F-43m BAs containing 5.7×10²⁰ cm⁻³ of Si_As defects (1.56% of As sites), without spin-orbit coupling, periodic arrangement of neutral dopant atoms, undoped bulk r2SCAN cell dimensions by LAK on r²SCAN geometries (remark: not checked against measurements) → number of free holes per dopant 1
nitrogen-doped 2H-WS<sub>2</sub> (P63/mmc) at a doping level of 3.7×10²⁰ atoms/cm³ (1% S-site substitution), layered bulk crystal, periodic neutral dopants, pristine r2SCAN+rVV10 cell, no SOC by LAK on r²SCAN+rVV10 geometries (remark: not checked against measurements) → number of free holes per dopant 1
heavily Cd-doped InAlP<sub>2</sub> (P-4m2) with 6.25% substitution on the In sublattice (6.8×10²⁰ cm⁻³), chemically ordered alloy, periodic neutral impurities, r2SCAN lattice of the undoped host, spin-orbit coupling neglected by TASK on r²SCAN geometries (remark: not checked against measurements) → number of free holes per dopant 1